Computed values

formula & case & method & remark & energy relative to the unstrained cell [meV/atom] & uniaxial stress, positive in tension [GPa] \\
\hline
tialite (Al2TiO5) & uniaxial [001] strain of +2%, laterally clamped & rigid-ion Morse (force field) & doubtful: it relaxed to a cell whose proportions differ from the given one's by over 8% & 2.811 & 4.228 \\